Computed values

When LiFe2Si (space group Fm-3m) is calculated with r²SCAN (remark: doubtful), the lowest q = 0 optical phonon frequency ν_opt (minus sign if imaginary) is 53.16 cm⁻¹.

We ran HSE on LaLiSTe (space group R-3m) (-0.75% biaxial strain in the (10-10) plane) and found that its lattice constant a is 4.718 Å, its c-axis length is 34.36 Å, its volumetric mass density is 4.630 g/cm³, its average nearest-neighbor distance ⟨dNN⟩ is 2.804 Å, its minimum distance from Te to its nearest neighbors is 2.791 Å and its first-shell Te bond distance (max.) is 2.845 Å.

When hexagonal Ni3Sn (under biaxial strain of +0.8% in the (0001) plane) is calculated with r²SCAN, the lowest q = 0 optical phonon frequency ν_opt (minus sign if imaginary) is 98.24 cm⁻¹.

When CaSn2Se3 (space group P-3m1) is calculated with GGA-PBEsol, the E_f is -0.9 eV/atom.

We ran r²SCAN on Hf1 O2 Sc2 (space group #71) and found that its E_f is -2.3 eV/atom.

When Mn4 Ni1 Pt1 (space group #65) is calculated with GGA-PBEsol (remark: doubtful), the E_f is -0.1 eV/atom.

When ordered BaS0.25Se0.75 (space group #47) is calculated with PET-MAD-S 1.6+D3(BJ) (machine-learned potential), the K0 is 42 GPa.

When Ba1 Br2 O2 Sr1 Zn1 (space group #8) is calculated with optB86b-vdW (remark: doubtful: it includes the strain energy of another functional's geometry), the E_f is -2.4 eV/atom.

We ran GGA-PBEsol on WMoTaC3 (space group P-6) and found that its K0 is 361 GPa.

When Pb1 Si1 Ti10 (space group #12) is calculated with HSE12s, the theoretical bandgap energy is 0.0 eV.

When Cd1 Mg3 Se1 Te3 (space group #38) is calculated with evGW0@r²SCAN, the theoretical bandgap energy is 2.9 eV.

We ran GGA-PBEsol on ordered Sc0.25Al0.75N (space group #156) (under biaxial strain of +1% in the (0001) plane) and found that its energy relative to the unstrained structure is 2.256 meV/atom and its ⟨σ∥⟩ (tension positive) is 3.237 GPa.